Calculated properties

Within DFT-PBE, PbSi$_{5}$Ge$_{6}$ (P3m1) is found to have an E$_{f}$ of 0.13 eV/atom.

Within DFT-PBE, Sn$_{2}$Si$_{2}$Ge$_{3}$C (Cm) ((100)-plane biaxial strain: +1.5%) is found to have a cell volume per atom of 22.6 Å³/atom.

Within GLLB-SC, Ge3SSeTe (No. 156) is found to have a calculated band gap E$_{g}$ of 0.81 eV.

Measurements on Be2Cr (P63/mmc) find a = 4.24, c = 6.92 Å (MgZn2 type (C14)) and a density of 4.245 g/cm³ (X-ray density). MgZn2-type Be$_{2}$Cr was studied in DFT-PBE (remark: doubtful), where its lattice parameter along the a axis equals 4.212 Å, its cell length c equals 6.907 Å, its density ρ equals 4.383 g cm⁻³, its mean nearest-neighbor separation equals 2.205 Å, its min. Cr–1NN distance equals 2.461 Å and its d$_{max}$ from Cr to its first coordination shell equals 2.598 Å.

Within PET-OMAD-S+D3(BJ) (machine-learned potential), HfZrCl8 (P2) (+3% biaxial strain in the (001) plane, other dimensions held) is found to have an energy difference ΔE with respect to the unstrained lattice of 4.991 meV per atom and a mean in-plane normal stress in the tension-positive convention of 0.921 GPa.

SrMnBi$_{2}$ (I$\bar{4}$m2) was studied in B3LYP (remark: doubtful: the step to a band edge, which was taken from another method's bands, may not hold here), where its calculated minimum direct energy gap equals 1.010 eV.

Within PET-OMat-S (machine-learned potential), Co$_{2}$NiCu (R3m) is found to have an E$_{f}$ of 0.04 eV/atom.

Within DFT-r2SCAN, MgCdS2 (P3m1) is found to have a cell volume per atom of 24.0 Å³/atom.